DFT results

## adlayer of TiCp on Al-terminated γ-TiAl(110), surface cell area 1.83 nm²
r2SCAN+rVV10//rev-vdW-DF2 results
remark: not checked against measurements; at best metastable in rev-vdW-DF2; a forced packing, past saturation; the energy of spin polarization is rev-vdW-DF2's; the slab's lower magnetic state isn't used
mean formation energy per adsorbate (4.9 per nm², against Ti(s), CH4(g) and H2(g)): 5.34 eV

## single Co atom on suspended h-BN monolayer with a tetravacancy centred on one N whose 6 edge atoms are substituted by O, at the highest point of the minimum-energy path through the sheet
r2SCAN+rVV10 results
distance from the sheet's mid-plane: 0.00 Å
Bader charge of Co: 0.26 e
Hirshfeld moment of Co: 1.41 μB
net spin moment: 1 μB
shortest Co-O distance: 2.16 Å
deformation energy of the sheet: 0.06 eV

## tetragonal Al₃Zr (I4/mmm), antisite mixing between the sublattices, D0_23 structure, long-range order parameter S = 0.49 (1 = ordered, 0 = random)
DFT-PBEsol results
remark: a cell changed shape, which a film might not allow
density: 4.05 g/cm³
volume change from the perfect crystal with as many sites (uncertain by 0.5 points or more): 3.6 %

## HI adsorbed on the clean Ir(111) surface, non-dissociative adsorption, θ = 0.98 nm⁻²
r2SCAN+rVV10 results
remark: at best metastable, as a reacted form is lower in r2SCAN+rVV10
shortest bond from adsorbate I to surface Ir: 2.66 Å
largest change in I-H bond length on adsorption: 0.027 Å